crystal & symmetry & case & method & remark & surface formation energy [J/m²] \\
\hline
Al3CuPd2La3 & No. 189 & (10-10) slab, 12.5 Å thick film & HSE & doubtful: it includes the strain energy of another functional's geometry & 1.13 \\